DFT results

Ca1 Pb1 (P4/mmm, tetragonal)
functional: PBE
remark: doubtful: the cell and its end members may not have kept one structure
mixing energy relative to Ca and Pb in the Fm-3m structure: -533.6 meV per atom